{"compound": "wurtzite GaN with Be on 8.33% of the cation sites and O on 8.33% of the anion sites", "system": "stress-free, one quasi-random Ga44Be4N44O4 cell, single domain", "method": "DFT (PBEsol)", "remark": "not checked against measurements", "piezoelectric modulus e33 [C/m2]": 0.79, "piezoelectric modulus e31 [C/m2]": -0.18, "piezoelectric modulus e15 [C/m2]": -0.15, "thin-film piezoelectric stress constant e31,f (clamped) [C/m2]": -0.36}
{"compound": "amorphous indium gallium zinc oxide with an atomic ratio of In:Ga:Zn = 3:1:2", "system": "O atom (bonded to 1 In, 1 Ga and 1 Zn; 2.64 Å from the defect) at interstitial H (charge -1; as H on metal; nearest metals In at 1.7 Å, Ga at 1.9 Å, Zn at 2.9 Å, Ga at 3.0 Å and Ga at 3.2 Å)", "method": "r2SCAN meta-GGA", "remark": "not checked against measurements; a learned potential made the glass; usually not the lowest form at this charge; without the cell's charged background, about 0.2 eV higher per unit of positive charge; with the core hole its sign may differ", "initial-state oxygen 1s core-electron binding energy minus its mean value in the film without defects [eV]": -0.35, "O 1s binding energy shift in the initial-state approximation, relative to the same atom without the defect [eV]": -0.18}
{"compound": "P-doped Si3Ge (P-4m2) with 12.5% of the Ge sites substituted (1.5×10²¹ cm⁻³)", "system": "ordered alloy, periodic array of neutral dopants, at the undoped r2SCAN lattice, no spin-orbit coupling", "method": "r2SCAN meta-GGA", "remark": "the same calculation in HSE06 missed its lab check", "theoretical change in Eg with doping (host-like valence edge to host-like conduction edge) [eV]": -0.019}
{"compound": "WSi2(s) formation via WCl6(g) + 10 SiH3Cl(g) → WSi2(s) + 8 SiCl2(g) + 15 H2(g)", "method": "r²SCAN+rVV10//rev-vdW-DF2", "remark": "this method missed its lab check, putting depositions too far uphill", "reaction energy (electronic) [eV]": 8.38, "ΔG at 200 °C with each gas at 1 bar [eV]": 0.27, "ΔG at 300 °C with each gas at 1 bar [eV]": -1.23, "ΔG at 400 °C with each gas at 1 bar [eV]": -2.75}
{"compound": "hydroxyl-covered (0001) face of alpha-Al2O3 bearing 15.3 bridged OH groups per square nanometre", "system": "Hf atom (bonded to 4 Cl, and to 3 O of the surface) of intact adsorbed HfCl4, coverage 0.73 per nm²", "method": "PBEsol ΔSCF on r²SCAN+rVV10 geometries", "remark": "not checked against measurements; less sure for a transition metal in a compound", "Hf 4f7/2 binding energy shift relative to Hf bonded to 4 Cl in gas-phase HfCl4 [eV]": -2.97}
{"compound": "isolated Au adatom on TiN(111) with O adsorbed at full coverage on the would-be N sites of the next layer", "method": "RPBE", "remark": "the same calculation in r2SCAN+rVV10 missed its lab check on barriers; the adatom is metastable, as it's lower once it enters or rearranges the surface; an idealized termination", "lowest-barrier direction's hop activation energy [eV]": 0.055}
{"compound": "H/Ge(110) surface, H-covered everywhere but the reaction site", "system": "reaction P(SiH3)3(g) → P(SiH3)2* + SiH3* (dissociative adsorption) at two bonded surface atoms (bare Ge and bare Ge), 1.36 nm² cell", "method": "transition-state theory on rev-vdW-DF2//r²SCAN+rVV10", "remark": "r2SCAN+rVV10 missed its lab check on barriers", "log10 of the surface reaction rate constant in s⁻¹, starting from the adsorbed state, at 300 °C": 8.7, "log10 of the surface reaction rate constant in s⁻¹, starting from the adsorbed state, at 400 °C": 9.3, "log10 of the surface reaction rate constant in s⁻¹, starting from the adsorbed state, at 500 °C": 9.7}
{"compound": "gaseous Mg(OH)(OtBu)", "system": "name: (tert-butoxo)(hydroxo)magnesium", "method": "ωB97M-V without VV10//ωB97X-D3(BJ)", "total dipole moment [D]": 0.36}